Within r²SCAN, C_{P} (site 1 of 4) in AsIn2P [Cm, no. 8] (1 in 8) is found to have a substitution energy of 3.42 eV. A (100) slab of yttrium palladium silicide YPd2Si [Pnma, no. 62] (3.6 Å film) was studied in HSE, where its work function equals 3.90 eV.